H₂CuSO₅ (space group P1̄, No. 2), nitrogen-on-oxygen substitution (N_O) (site 2 of 5), 5% N substitution
functional: PBE+U+D3(BJ)
remark: doubtful
total spin magnetic moment of the cell: 1.001 μ_B
maximum site-projected spin moment: 0.749 μ_B

In₂Ga₃Sb₅ (space group Cm, No. 8), neutral missing indium atom (v_In) (site 2 of 2), cell size N_atoms = 30
functional: PBEsol+D3(BJ)
remark: doubtful: the moment doesn't fit the electron count, so bands are partly filled on this k-mesh
total spin magnetic moment of the cell: 0.541 μ_B
maximum site-projected spin moment: 0.094 μ_B